DFT results

GGA-PBEsol gives Ti3N (R-3c) a density of states within about 0.2 eV of the Fermi level of 0.787 states/eV per atom, a shear modulus (Hill average) of 85.47 GPa, a Young's modulus (Hill average) of 219.1 GPa, an elastic constant C11 of 281.5 GPa, an elastic constant C12 of 104.5 GPa and an elastic constant C13 of 110.7 GPa. SevenNet-l3i5 (machine-learned potential) gives SnIn2Ni3 (R32) a bulk modulus of 106 GPa. MACE-MPA-0 (machine-learned potential) gives TiPH (F-43m) (remark: without LO-TO splitting) a highest zone-center phonon of 504 cm⁻¹. GGA-PBEsol gives Cu2Zr2GeSiSb2 (P-4m2) (on the lattice of Zr2Cu2GeSiAs2) a phonon-limited resistivity at 300 K of 21.5 μΩ cm. r²SCAN predicts that CsCl-type iron monosilicide has a formation energy of -0.28 eV per atom. In the lab, FeSi (FeSi type, P213) shows a formation enthalpy of -19.2 kcal/mol. optB88-vdW predicts that AuPd7 (Fm-3m) has a density of states within about 0.2 eV of the Fermi level of 1.802 states/eV per atom. r2SCAN+rVV10 predicts that SnCaS2 (P4/mmm) (-1.5% biaxial strain in the (001) plane) has a volume of 22.9 Å³ per atom. SOGGA gives Pb2SeTe (P4/nmm) (+0.8% biaxial strain in the (001) plane) an energy relative to the unstrained cell of 1.681 meV/atom and a mean in-plane stress, positive in tension of 1.099 GPa.